Calculations on polar orthorhombic (Pca21) Hf0.5Zr0.5O2 with Ga on 6.25% of the cation sites and compensating vacancies on 1.56% of the O sites (on a (111) polar-phase template at -1% epitaxial strain, in its own energetically favored orientation, one Hf15Zr15Ga2O63 quasirandom configuration) with r2SCAN+rVV10 yield an effective number of nearest neighbors of O of 3.3 and a mean interatomic distance from O to its bonded neighbors of 2.115 angstrom.
With harmonic transition-state theory on RPBE//rev-vdW-DF2, we obtain for the reaction Ru(CH2CHCHCH2)(PhEt)* → Ru(CH2CHCHCH)(PhEt)* + H* on Ru(0001) precovered with 7.5 NH per nm² (1.59 nm² cell, PhEt: ethylbenzene) (remark: may be too fast, as any rise to the separated fragments isn't counted; the reactant is unbound in this method, so this means little) a log10 of the forward rate coefficient in s⁻¹ at 200 °C of 9.9, a log10 of the forward rate coefficient in s⁻¹ at 300 °C of 10.5 and a log10 of the forward rate coefficient in s⁻¹ at 400 °C of 11.0.
Calculations on the dissociation of an isolated SnF3I molecule into SnF3 and I⁻ upon capture of a free electron with CCSD(T)//ωB97X-D3(BJ) (remark: not checked against measurements) yield a thermodynamic threshold (T = 0 K) of -0.41 eV.
Calculations on Al (Fm-3m, no. 225) (stretched along [100] with all other stress components relaxed to a constant 8 GPa hydrostatic pressure, stress and strain in excess of their hydrostatic values) with r²SCAN (remark: past the first instability in r2SCAN) yield a ΔH at tensile strain ε = 32.5% of 417.3 meV per atom, a ΔH at tensile strain ε = 35% of 465.5 meV per atom, a ΔH at tensile strain ε = 37.5% of 513.7 meV per atom, a ΔH at tensile strain ε = 40% of 561.4 meV per atom and a ΔH at tensile strain ε = 42.5% of 608.5 meV per atom.
With transition-state theory on r2SCAN+rVV10, we obtain for the reaction O-H* + benzaldehyde → O-(benzaldehyde·H)* on amorphous Al2O3 with 7.2 OH per nm² (1.11 nm² cell, gas at 10 Pa) (remark: this method missed its lab check on sticking probabilities; a higher saddle may lie on the way; no saddle was found; one patch of a glass that a learned potential made; other bonds change too; the path is probably at a poor site; the slab has a lower form) a lg(rf / s⁻¹) per site, reverse reaction excluded, T = 250 °C of 4.3.
With PBEsol + defect scattering theory, we obtain for off-center O on Cu's site in Cu (Fm-3m, no. 225) a specific residual resistivity (dilute limit) of 7.72 μΩ cm per at.%.
Calculations on the gas-phase reaction Ru(acac)2(CO)2 → Ru(acac)(CO)2 + acac (acac: acetylacetonato) with r2SCAN-D4//PBE0-D3(BJ) (remark: not checked against measurements) yield a bond strength as the dissociation enthalpy at T = 298 K of 317.4 kJ/mol.
Calculations on the surface vacancy V_Cu on Al/Cu-terminated CuAl(001) (C2/m structure) (ideally cleaved surface, lowest-energy termination, cell angle β = 125°) with r²SCAN (remark: not checked against measurements; a lower path may exist) yield a Vineyard frequency prefactor, [0-10] crossing hop of 71 THz and a magnitude of the imaginary frequency at the saddle point, across [0-10] of 2.0 THz.
With optB88-vdW//rev-vdW-DF2, we obtain for the reaction Ni(tmeda)Cl2(g) + 5/2 SiH3N(CH3)2(g) → NiSi2(s) + tmeda(g) + 1/2 SiCl4(g) + 5/2 CH3NCH2(g) + 5 H2(g) (tmeda: tetramethylethylenediamine) (remark: this method missed its lab check, putting depositions too far uphill) a reaction energy without zero-point or thermal corrections of 1.77 eV, a free energy of reaction, ΔGr, at 200 °C and a partial pressure of 1 bar for each gas of -2.25 eV, a free energy of reaction, ΔGr, at 300 °C and a partial pressure of 1 bar for each gas of -2.94 eV and a free energy of reaction, ΔGr, at 400 °C and a partial pressure of 1 bar for each gas of -3.64 eV.
Calculations on the aqueous cleavage of the Si-C bond of Si(OH)3-CH2NH2 (a cluster model of a low-k film, as made or after a plasma) by HF (3 extra explicit H2O, [etchant] = 1 M, associative pathway) with r2SCAN-D4/SMD//B3LYP-D4 (remark: this method missed its lab check) yield a Gibbs free energy barrier at 25 °C (largest rise from the reactants or any preceding minimum) of 114.3 kJ/mol and a log10 of the reaction rate per bond in 1/s from the Eyring equation at 25 °C with 1 M etchant of -7.2.
Calculations on the band of the symmetric C-H stretch of CH3 bonded to Si (3 modes per cell) at the reacting site after the step O-H* + SiMe3(NMe2) → O-SiMe3* + HNMe2 on hydroxylated m-ZrO2(-111) with 4.5 bridging OH/nm² (supercell cross-section 1.3 nm²) with PBEsol (remark: the product may have lower forms) yield an average length of the stretching bonds of 1.105 angstrom.
With PBE0-D3(BJ)//ωB97X-D3(BJ), we obtain for ligand exchange between Co(CH2CHCH2)(CO)3 and SiH3N(CH3)2 to give Co(N(CH3)2)(CO)3 and SiH3CH2CHCH2 in the gas phase (remark: not checked against measurements; part of the path wasn't followed, so the barrier may be higher) a 298 K enthalpy of the transition structure on the singlet PES relative to infinitely separated reactants of 169.1 kJ/mol.
With PBEsol with a finer k-mesh on r2SCAN+rVV10 geometries, we obtain for a wurtzite GaN(0001) film sandwiched between two Pd(111) electrodes under short-circuit boundary conditions (8 cation planes in the film, lattice mismatch taken up by straining the fcc palladium, sharp-interface monodomain model) (remark: the same calculation in HSE06 missed its lab check; in GaN, electron barriers came out too high and hole barriers too low) an n-type Schottky barrier with polarisation pointing away from the interface of 1.26 eV, an EC − EF at the interface that the polarisation points towards of 1.07 eV, a φBp at the interface where P points from the electrode into the film of 0.66 eV and a Φp (P pointing toward the interface) of 0.84 eV.
Calculations on SiH3Me adsorbed on α-cristobalite SiO2(101) with 4.9 single silanols per nm² (adsorbed as the whole molecule, 0.61 per square nanometre) with ωB97M-V//r2SCAN+rVV10 (remark: the same calculation in r2SCAN+rVV10 missed its lab check) yield an electronic adsorption energy ΔE_ads, exothermic negative of -0.32 eV.
Calculations on the gas-phase dissociation GeHFCl → GeHCl + F with PBE0-D3(BJ)//ωB97X-D3(BJ) (remark: not checked against measurements) yield a D_0 of 3.80 eV.
Calculations on F_i in a-In-Ga-Zn-O (In:Ga:Zn = 1:3:2) (site mean, EF set to the CBM, μ = ½E(F2)) with r²SCAN (remark: a learned potential made the glass; not checked against measurements) yield an E_form, charge state -1 of -3.41 eV.